DFT results

| Formula | Case | Theory | Remark | Mean ICOHP of the intact back bonds to O before the modification (surface Hf bonded to 2 Cl of the added atoms) [eV] | Mean ICOHP of the intact back bonds to O after the modification (surface Hf bonded to 2 Cl of the added atoms) [eV] |
|---|---|---|---|---|---|
| hydroxylated monoclinic HfO2(001), with 7.6 bridging OH per nm², after replacing 7.6 OH per nm² by Cl | 1.05 nm² cell | r2SCAN+rVV10 | from a provisional projection | -4.33 | -5.05 |